Calculated properties

In the lab, SiC (F-43m) shows a band gap of 2.2 eV (3C, 298 K). According to DFT (LDA), beta-SiC has a calculated band gap of 1.3 eV.
According to HSEsol, the (100) face of tetragonal Bi<sub>2</sub>O<sub>2</sub>Se (space group I4/mmm) (7.7 Å slab) has a calculated band gap of 2.1 eV.
According to DFT (LDA), monoclinic In<sub>5</sub>GaAs<sub>3</sub>Sb<sub>3</sub> (space group Pm) has a calculated band gap of 0.0 eV.
According to DFT (r2SCAN), rhombohedral Sn<sub>2</sub>Si<sub>3</sub>C<sub>2</sub>Ge<sub>3</sub> (space group R3m) has a calculated band gap of 0.0 eV.